Calculated properties

Formula; Case; Functional; Remark; Result
bare Si(100)-p(2×2) with buckled dimers; reaction SiH3(NiPr2) → SiH3* + NiPr2* (dissociative adsorption), 1.18 nm² supercell; HSE06-D3(BJ)//r2SCAN+rVV10; "its k-points omit Γ, so the gap may be too wide; the path was followed in a higher electronic state"; calculated band gap of the thin slab with adsorbed products (surface states included) 0.89 eV
monoclinic zirconium oxide; pair made of a substitutional Sc impurity at the Zr site and a substitutional N impurity at the O site, charge -1, spin 1/2, on the O site with 4 Zr at a mean 2.21 Å, about C1 symmetry, nucleus: O with 2 Zr at 2.05 to 2.13 Å and 1 Sc at 2.07 Å, 2.64 Å from the atom with the most spin; r2SCAN on HSE06 geometries; "this charge is never the stable one; in a test radical the isotropic part was over 25% off the all-electron value"; "¹⁷O isotropic hyperfine coupling constant -15.7 MHz; electron–nuclear dipolar coupling constant T for ¹⁷O (A∥ = A_iso + 2T) -7.82 MHz"